DFT results

Within r²SCAN, cobalt at the Σ7 (321)[-111] symmetric tilt grain boundary in fcc copper (Cu substitutional site, 3.5 Å off the boundary plane, 1 solute/0.96 nm²) (remark: this method missed its lab check) is found to have an impurity segregation energy with respect to the substitutional position in bulk Cu (negative = attractive) of 0.00 eV.